First-principles data

Calculations on a neutral Au vacancy in Mg2Au2Ag (P4/mbm) (30-atom cell) with DFT (r2SCAN) yield a mean outward relaxation of the nearest neighbours around the defect of -0.089 Å and a maximum change in position of a host atom of 0.264 Å. Calculations on a neutral P vacancy (site 2 of 6) in In4GaAlP6 (P3m1) (48-atom cell) with DFT (r2SCAN) yield a mean outward relaxation of the nearest neighbours around the defect of -0.238 Å and a maximum change in position of a host atom of 0.482 Å. With r2SCAN+D3(BJ), we obtain for neutral Ta_W (site 3 of 3) in TaW3Se8 (#25) (24 atoms per supercell) a mean outward relaxation of the nearest neighbours around the defect of 0.025 Å and a maximum change in position of a host atom of 0.027 Å. Calculations on a neutral O vacancy in Ba3NiN2O (P4/mmm) (28-atom cell) with DFT (r2SCAN) yield a mean outward relaxation of the nearest neighbours around the defect of 0.133 Å and a maximum change in position of a host atom of 0.140 Å.